Computed values

Formula	Symmetry	Theory	Rigidity modulus [GPa]	Young's modulus (Y) [GPa]
Zr2Ta2C3N	R-3m	r²SCAN	199	486
LuCdAsSe	P3m1	r²SCAN+rVV10	24	65
CuBe4O5	P42/mmc	r²SCAN+U	101	261
K2Pb2O3	I213	r²SCAN+rVV10	17	43